First-principles data

formula	space group	functional	result	measured
lithium cobalt(II) phosphate	Cc, no. 9	HSE06	relative volume increase over the lattice with all lithium extracted -11.7 %; V$_{avg}$ for 100% Li extraction 4.35 V; average lithium binding energy 4.35 eV; computed E$_g$ (Li fully extracted) 3.06 eV; decomposition energy after full lithium extraction (negative if stable) 35 meV/atom; energy per unit mass of cathode active material vs. Li 725 Wh/kg	-
germanium	I4$_1$/a, no. 88	r²SCAN	bulk modulus 64 GPa	Ge (Fd-3m): bulk modulus 75.8 GPa